DFT results

compound  space group  system  theory  migration barrier (along [0 1 0]) [eV]
HfO2  P21/c  K migration by the interstitial mechanism, monoclinic, charge +1  HSE06 hybrid DFT  2.25